Within r2SCAN, NaLi₃H₄ (#221) is found to have a static dielectric constant of 22.
Within AM05, demicheleite-(I) (BiSI) is found to have a conduction-band effective mass of 0.37 m_e.
The (001) surface plane of B20 MnGe (7.0 Å thick film) was studied in LDA, where its magnetic moment equals 0.9 μB/atom.
Mg₃ZnS₄ (#65) was studied in PBEsol+D3, where its conduction-band effective mass equals 0.27 m_e.
GeSi₉ (#82) was studied in PBEsol, where its cell parameter a equals 8.637 Å and its lattice constant c equals 5.463 Å.
The (11-20) surface of InGaN2 (P3m1) (10.1 Å film) was studied in PBEsol, where its ⟨d_NN⟩ equals 1.959 Å, its vertical distance between the film's topmost and bottommost nuclei equals 8.770 Å and its shortest nearest-neighbor distance equals 1.849 Å.
Within PBEsol, AlB2-type YB₂ is found to have a mean density of states in a window of roughly ±0.4 eV centred on E_F of 0.343 states/eV per atom.
Within HSE06@PBE, 2H-SiGe is found to have a theoretical electronic band gap of 1.0 eV. In the lab, Si0.5Ge0.5 (alloy, amorphous) shows an optical gap of 1.45 eV (film, hydrogenated a-Si,Ge:H, about 50 at.% Ge, glow discharge, Tauc plot).